Computed values

Formula & Method & Remark & Total magnetic moment (spin only) in charge state -1 [μ_B] & Shortest V–Se bond length, charge state -1 [Å] & Bader charge of V for the defect in charge state -1 [e] & Shortest V–Se bond length, charge state -2 [Å] & Bader charge of V for the defect in charge state -2 [e] \\
\hline
V_Mo–Vac_Se defect complex in free-standing monolayer 2H-MoSe₂ & HSE06 hybrid DFT & such sites, shapes and spins missed their lab check & 0.0 & 2.42 & 1.24 & 2.43 & 1.26 \\